Simulation summary

ScNi<sub>4</sub>Cu in F-43m by MACE-MPA-0 (machine-learned potential) → longitudinal speed of sound in a polycrystal 5.734 km/s, transverse speed of sound in a polycrystal 3.031 km/s, elastic Debye temperature 432.1 K
BeO in Pm-3n by PET-OMAD-S (machine-learned potential) → longitudinal speed of sound in a polycrystal 10.81 km/s, transverse speed of sound in a polycrystal 6.003 km/s, elastic Debye temperature 979.6 K [experiment: BeO (P63mc): transverse speed of sound = 7059 m/s (ceramic, 99.5% pure, density 2.86 g/cm3, goniometric acoustic velocity), Debye temperature = 1173 K (approximate); BeO (wurtzite, P63mc): longitudinal speed of sound = 12.157 km/s (298 K, Hill average from single-crystal constants, ultrasonic pulse)]
Sr<sub>4</sub>Zn in Pm-3m by PET-OMat-S (machine-learned potential) → longitudinal speed of sound in a polycrystal 2.793 km/s, transverse speed of sound in a polycrystal 1.466 km/s, elastic Debye temperature 133.1 K
NaAuTe in F-43m by AM05 → longitudinal speed of sound in a polycrystal 3.035 km/s, transverse speed of sound in a polycrystal 1.447 km/s, elastic Debye temperature 163.7 K
CaYAgZn in F-43m by PET-MAD-S 1.6 (machine-learned potential) → longitudinal speed of sound in a polycrystal 4.145 km/s, transverse speed of sound in a polycrystal 2.373 km/s, elastic Debye temperature 272.9 K
half-Heusler ScNiBi by PET-OMAD-S (machine-learned potential) → longitudinal speed of sound in a polycrystal 4.376 km/s, transverse speed of sound in a polycrystal 2.548 km/s, elastic Debye temperature 312.6 K
YCu<sub>4</sub>Al in F-43m by PET-MAD-S 1.6 (machine-learned potential) → longitudinal speed of sound in a polycrystal 4.816 km/s, transverse speed of sound in a polycrystal 2.525 km/s, elastic Debye temperature 343.5 K
NbWRu6Si4 in I4/mmm by DFT (r2SCAN) → longitudinal speed of sound in a polycrystal 6.567 km/s, transverse speed of sound in a polycrystal 3.443 km/s, elastic Debye temperature 484.4 K